- hydrogen-covered silicon (110) surface, reaction GeCl2(g) + H* → GeHCl2* (insertion in a surface bond) at a surface Si atom, 1.25 nm² cell: transition-state theory on r2SCAN+rVV10 (remark: not checked against measurements) log10(k/s⁻¹) from the adsorbed state at 800 °C 6.6, log10(k/s⁻¹) from the adsorbed state at 1000 °C 7.5
- α-cristobalite SiO2(101) surface with a single-silanol density of 4.9 nm⁻², reaction O-H* + O-AlCl2* → (O)2AlCl* + HCl (later ligand exchange; following O-H* + AlCl3 → O-AlCl2* + HCl; the grafted Al is bonded to one O and one OH of the surface), 1.63 nm² cell: transition-state theory on ωB97M-V//r2SCAN+rVV10 with a CCSD(T) cluster correction (remark: r2SCAN+rVV10 missed its lab check on barriers; a lower path may exist; the products lie above the transition state) log10[k(100 °C)/s⁻¹] -3.1, log10[k(200 °C)/s⁻¹] 0.4, log10[k(300 °C)/s⁻¹] 2.7, log10[k(400 °C)/s⁻¹] 4.3
- clean Si(001)-2×1, reaction SiH4(g) → SiH3* + H* (dissociative adsorption) at the two atoms of one dimer (bare Ge and bare Ge), 2.36 nm² cell: transition-state theory on HSE06-D3(BJ)//r2SCAN+rVV10 (remark: r2SCAN+rVV10 missed its lab check on barriers) log10(k/s⁻¹) from the adsorbed state at 800 °C 9.4, log10(k/s⁻¹) from the adsorbed state at 1000 °C 9.9
- Ge(100)-(2×1) with H-Ge-Ge-H surface dimers, reaction Ge-H* + Hf(NEtMe)4 → Ge-Hf(NEtMe)3* + HNEtMe (ligand exchange on a hydrogen-ended surface), 1.28 nm² cell: transition-state theory on r2SCAN+rVV10 (remark: not checked against measurements; a lower path may exist) log10(k/s⁻¹) from the adsorbed state at 100 °C 8.6, log10(k/s⁻¹) from the adsorbed state at 200 °C 9.4, log10(k/s⁻¹) from the adsorbed state at 300 °C 9.9, log10(k/s⁻¹) from the adsorbed state at 400 °C 10.3
- otherwise clean GaAs(110) surface, reaction PH2* → PH* + H* (decomposition of an adsorbed fragment; the group's H moves to a surface As atom that is three or more bonds from its site, and its P atom bonds to a surface Ga atom that is two bonds from its site) at two bonded surface atoms (Ga-PH2 and As-H), 1.35 nm² cell: transition-state theory on HSE06-D3(BJ)//r2SCAN+rVV10 (remark: r2SCAN+rVV10 missed its lab check on barriers) log10[k(400 °C)/s⁻¹] -1.2, log10[k(550 °C)/s⁻¹] 1.2, log10[k(700 °C)/s⁻¹] 2.8